Simulation summary

Within PBE, GaInO3 [R32] ((10-10) in-plane biaxial strain of -2.25%) is found to have an E_strain of 10.33 meV atom⁻¹ and a mean in-plane stress σ∥ (positive = tensile) of -6.191 GPa.
Within SevenNet-l3i5 (machine-learned potential), a 2D slab of Hf2S10Ti2Zr (uniaxial ΔL/L0 = -1% along the in-plane direction orthogonal to a shortest lattice vector) is found to have an E_strain of 0.752 meV atom⁻¹ and a uniaxial stress (tension positive) of -0.660 N/m.
B2 rubidium bromide (under uniaxial strain of +1.5% in the [110] direction) was studied in PBE, where its E_strain equals 0.343 meV atom⁻¹ and its axial stress under uniaxial loading (tensile positive) equals 0.196 GPa.
Al4CuNbRuTi [P-4m2] (ε = +3% along [100], all other strain components zero) was studied in PET-OMAD-S (machine-learned potential), where its E_strain equals 6.248 meV atom⁻¹ and its axial stress under uniaxial loading (tensile positive) equals 3.958 GPa.
Within PET-OMat-S (machine-learned potential), HfMo2N3 [P6_3/mmc] ((11-20) in-plane biaxial strain of +3%) is found to have an E_strain of 36.73 meV atom⁻¹ and a mean in-plane stress σ∥ (positive = tensile) of 18.19 GPa.
CO8Si2Sn [C2] ((001) in-plane biaxial strain of -0.75%) was studied in LDA (remark: doubtful: it includes the strain energy of another functional's geometry), where its E_strain equals -2.780 meV atom⁻¹.
MgPb2Se2Te [Imm2] ((010) in-plane biaxial strain of +0.75%) was studied in MACE-MPA-0 (machine-learned potential), where its E_strain equals 1.109 meV atom⁻¹ and its mean in-plane stress σ∥ (positive = tensile) equals 0.799 GPa.
C2SiTi [P3m1] ((0001) in-plane biaxial strain of +2%) was studied in LDA, where its E_strain equals 10.90 meV atom⁻¹ and its mean in-plane stress σ∥ (positive = tensile) equals 7.455 GPa.
BiCu3S3 [R-3] (+1.6% biaxial strain in the (0001) plane) was studied in PBE, where its E_strain equals 3.051 meV atom⁻¹ and its mean in-plane stress σ∥ (positive = tensile) equals 1.520 GPa.
Br4P4V5 [Cm] ((001) in-plane biaxial strain of +2%) was studied in MACE-MPA-0 (machine-learned potential), where its E_strain equals 2.738 meV atom⁻¹ and its mean in-plane stress σ∥ (positive = tensile) equals 1.070 GPa.
Within CHGNet 0.3.0 (machine-learned potential), zinc-blende indium(III) antimonide [F-43m] (under uniaxial strain of +0.5% in the [001] direction) is found to have an E_strain of -0.003 meV atom⁻¹ and an axial stress under uniaxial loading (tensile positive) of -0.006 GPa.
Within PBEsol+D3(BJ), Ca2O8P2Sr [R-3m] (under uniaxial strain of +3.6% in the [0001] direction) is found to have an E_strain of 9.145 meV atom⁻¹ and an axial stress under uniaxial loading (tensile positive) of 6.881 GPa.
Ge2Pb2ScTa [C2] (+4.5% (100) biaxial strain, out-of-plane dimension fixed) was studied in CHGNet 0.3.0 (machine-learned potential), where its E_strain equals 43.61 meV atom⁻¹ and its mean in-plane stress σ∥ (positive = tensile) equals 6.217 GPa.
zinc-blende carborundum ((001) in-plane biaxial strain of -2%) was studied in EDIP (force field), where its E_strain equals 11.95 meV atom⁻¹ and its mean in-plane stress σ∥ (positive = tensile) equals -9.508 GPa.
Within PET-MAD-S 1.6+D3(BJ) (machine-learned potential), InN4Sc3 [Pmmm] (+4.5% shear, axes [100] and [010]) is found to have an E_strain of 11.27 meV atom⁻¹ and a shearing stress of 7.017 GPa.
Within PET-OMAD-S (machine-learned potential), AlAsInP [Pmm2] (under uniaxial strain of +2% in the [100] direction) is found to have an E_strain of 2.491 meV atom⁻¹ and an axial stress under uniaxial loading (tensile positive) of 1.683 GPa.